DFT results

formula & symmetry & system & functional & remark & result \\
\hline
CrPt$_{6}$V & P4/mmm, #123 & - & SevenNet-l3i5 (machine-learned potential) & - & C$_{44}$ 99.98 GPa; Poisson's ratio ν$_{H}$ in the Hill approximation 0.337; isotropic aggregate V$_{P}$ 4.313 km/s; aggregate shear-wave velocity V$_{S}$ 2.139 km/s; Debye temperature (elastic) 289.1 K \\
Ag$_{2}$AlCu$_{4}$ & R3m, #160 & - & EAM (force field) & - & C$_{44}$ 30.63 GPa; Poisson's ratio ν$_{H}$ in the Hill approximation 0.376; isotropic aggregate V$_{P}$ 4.287 km/s; aggregate shear-wave velocity V$_{S}$ 1.913 km/s; Debye temperature (elastic) 264.5 K \\
CCrGaMo & P-3m1, #164 & - & PET-OMat-S (machine-learned potential) & - & C$_{44}$ 121.7 GPa; Poisson's ratio ν$_{H}$ in the Hill approximation 0.255; isotropic aggregate V$_{P}$ 6.116 km/s; aggregate shear-wave velocity V$_{S}$ 3.506 km/s; Debye temperature (elastic) 501.5 K \\
CLiNi$_{3}$ & Pm-3m, #221 & - & PBEsol & - & C$_{44}$ 28.12 GPa; maximum site-projected spin moment 0.155 μB; Poisson's ratio ν$_{H}$ in the Hill approximation 0.362; isotropic aggregate V$_{P}$ 6.327 km/s; aggregate shear-wave velocity V$_{S}$ 2.943 km/s; Debye temperature (elastic) 454.9 K \\
AlCo$_{6}$Rh & P-6m2, #187 & - & PET-OMat-S (machine-learned potential) & - & C$_{44}$ 66.61 GPa; Poisson's ratio ν$_{H}$ in the Hill approximation 0.217; isotropic aggregate V$_{P}$ 4.822 km/s; aggregate shear-wave velocity V$_{S}$ 2.898 km/s; Debye temperature (elastic) 423.2 K \\
HgMg$_{3}$N$_{2}$O & P4/mmm, #123 & - & r²SCAN & - & C$_{44}$ 47.61 GPa; Poisson's ratio ν$_{H}$ in the Hill approximation 0.274; isotropic aggregate V$_{P}$ 5.830 km/s; aggregate shear-wave velocity V$_{S}$ 3.253 km/s; Debye temperature (elastic) 473.1 K \\
AsCdInS & R3m, #160 & - & PBEsol & - & C$_{44}$ 18.97 GPa; Poisson's ratio ν$_{H}$ in the Hill approximation 0.329; isotropic aggregate V$_{P}$ 4.088 km/s; aggregate shear-wave velocity V$_{S}$ 2.065 km/s; Debye temperature (elastic) 230.9 K \\
Pt$_{2}$ScSi$_{2}$ & I4/mmm, #139 & - & MACE-MPA-0 (machine-learned potential) & - & C$_{44}$ 51.34 GPa; Poisson's ratio ν$_{H}$ in the Hill approximation 0.429; isotropic aggregate V$_{P}$ 4.353 km/s; aggregate shear-wave velocity V$_{S}$ 1.538 km/s; Debye temperature (elastic) 205.5 K \\
ZrNb3O6 & R-3 & - & MACE-MPA-0 (machine-learned potential) & - & C$_{44}$ 57.02 GPa; Poisson's ratio ν$_{H}$ in the Hill approximation 0.326; isotropic aggregate V$_{P}$ 5.975 km/s; aggregate shear-wave velocity V$_{S}$ 3.033 km/s; Debye temperature (elastic) 414.8 K \\
AuNi$_{6}$Rh & P4/mmm, #123 & - & PET-OMat-S (machine-learned potential) & - & C$_{44}$ 106.4 GPa; Poisson's ratio ν$_{H}$ in the Hill approximation 0.315; isotropic aggregate V$_{P}$ 5.170 km/s; aggregate shear-wave velocity V$_{S}$ 2.685 km/s; Debye temperature (elastic) 389.0 K \\
Ta4CrMn3 & P4/mmm & - & PET-OMat-S (machine-learned potential) & - & C$_{44}$ 78.62 GPa; Poisson's ratio ν$_{H}$ in the Hill approximation 0.308; isotropic aggregate V$_{P}$ 5.153 km/s; aggregate shear-wave velocity V$_{S}$ 2.713 km/s; Debye temperature (elastic) 370.5 K \\
PdSc$_{2}$Ti & P4/mmm, #123 & using the Sc$_{2}$ZrPd cell parameters & MACE-MPA-0 (machine-learned potential) & - & C$_{44}$ 34.08 GPa; Poisson's ratio ν$_{H}$ in the Hill approximation 0.337; isotropic aggregate V$_{P}$ 4.160 km/s; aggregate shear-wave velocity V$_{S}$ 2.061 km/s; Debye temperature (elastic) 251.2 K \\
Hf$_{3}$In$_{2}$Ta$_{3}$ & I4mm, #107 & - & MACE-MPA-0 (machine-learned potential) & - & C$_{44}$ 77.92 GPa; Poisson's ratio ν$_{H}$ in the Hill approximation 0.337; isotropic aggregate V$_{P}$ 3.632 km/s; aggregate shear-wave velocity V$_{S}$ 1.800 km/s; Debye temperature (elastic) 220.1 K \\
CNZr$_{4}$ & I-4m2, #119 & - & MACE-MPA-0 (machine-learned potential) & - & C$_{44}$ 82.05 GPa; Poisson's ratio ν$_{H}$ in the Hill approximation 0.280; isotropic aggregate V$_{P}$ 6.112 km/s; aggregate shear-wave velocity V$_{S}$ 3.378 km/s; Debye temperature (elastic) 438.1 K \\
Hf2VNi3 & R-3m & - & PET-OMat-S (machine-learned potential) & - & C$_{44}$ 47.45 GPa; Poisson's ratio ν$_{H}$ in the Hill approximation 0.314; isotropic aggregate V$_{P}$ 4.654 km/s; aggregate shear-wave velocity V$_{S}$ 2.425 km/s; Debye temperature (elastic) 332.3 K \\
MnAl2TiO6 & R3 & - & MACE-MPA-0 (machine-learned potential) & not the ground state & C$_{44}$ 74.26 GPa; Poisson's ratio ν$_{H}$ in the Hill approximation 0.304; isotropic aggregate V$_{P}$ 8.516 km/s; aggregate shear-wave velocity V$_{S}$ 4.519 km/s; Debye temperature (elastic) 699.4 K \\